formula & symmetry & system & theory & remark & result & experiment \\
\hline
Fe2BiCl & - & two-dimensional (2D) nanosheet & vdW-DF-cx & - & magnetic moment 1.3 μB per atom & - \\
trigonal B2NP & P3m1 & at 2 GPa & r²SCAN+rVV10 & doubtful: the average over energy may be far from the value at the Fermi level itself, and can even change the other way & electronic density of states near the Fermi level (within about 0.4 eV) 0.222 states/eV per atom & - \\
Cd2SSe & P-4m2 & +2.4% shear strain between [100] and [001] & GGA-PBEsol & - & strain energy 1.134 meV atom⁻¹; τ_shear 0.577 GPa & - \\
tetragonal ordered Hf0.5Zr0.5N & P4/mmm & uniaxial strain ε = +2% along [100] & PBEsol+SOC & - & electronic density of states near the Fermi level (within about 0.2 eV) 0.310 states/eV per atom; average Fermi velocity 9.904 10⁵ m/s & - \\
hexagonal Ge5C & P-62m & (0001) in-plane biaxial strain of +2%, no out-of-plane cell relaxation & GGA-PBE & - & theoretical electronic band gap 0.0 eV & - \\
KF & Fm-3m & +2.4% biaxial strain in the (001) plane & DFT-LDA & - & strain energy 4.892 meV atom⁻¹; mean in-plane stress (negative in compression) 2.196 GPa & - \\
rhombohedral Cd5Zn3SSe7 & R3m & -3.6% equibiaxial strain in (0001) & GGA-PBEsol & - & strain along the (0001) plane normal 2.922 % & - \\
monoclinic IrPt2NiSi4 & Pm & - & PET-OMat-S (machine-learned potential) & - & bulk modulus 184 GPa & - \\
tetragonal NbP & I4_1md & -1.6% equibiaxial strain in (100) & PET-OMat-S (machine-learned potential) & - & cell volume per atom 16 Å^3/atom & - \\
cubic MnAu & Pm-3m & in the unit cell of MnPd & GGA-PBE & - & electronic density of states near the Fermi level (within about 0.4 eV) 0.594 states/eV per atom; largest single-site spin moment (m_max) 3.420 μB & unstrained MnAu (phase not stated): ordered moment 4.6 μB (for Mn, neutron diffraction) \\
trigonal AlBN2 & P3m1 & - & rVV10 & - & heat of formation -0.5 eV atom⁻¹ & - \\
rhombohedral Co2Ni2Cu & R-3m & (0001) in-plane biaxial strain of +3%, no out-of-plane cell relaxation & EAM (force field) & - & strain energy 22.09 meV atom⁻¹; mean in-plane stress (negative in compression) 9.592 GPa & - \\
rhombohedral ScAlIn2O6 & R3 & uniaxial strain ε = -4.5% along [0001] & PW91 & - & theoretical smallest direct gap 2.649 eV & - \\
orthorhombic NiCu & Pmmn & +1.5% equibiaxial strain in (001) & GGA-PBE & - & electronic density of states near the Fermi level (within about 0.2 eV) 0.973 states/eV per atom; average Fermi velocity 2.343 10⁵ m/s; spin polarization near E_F -45.88 %; largest single-site spin moment (m_max) 0.301 μB & - \\
tetragonal SrCoF4 & I4/mcm & - & PBE+U & - & unit-cell edge length a 5.708 angstrom; lattice parameter c 10.97 angstrom & - \\
tetragonal SbGaAl2N4 & P-42m & - & PET-OMAD-S (machine-learned potential) & - & stiffness matrix element C11 192.2 GPa; stiffness matrix element C12 136.3 GPa; stiffness matrix element C13 139.9 GPa; stiffness matrix element C33 197.7 GPa; stiffness matrix element C44 -725.5 GPa & - \\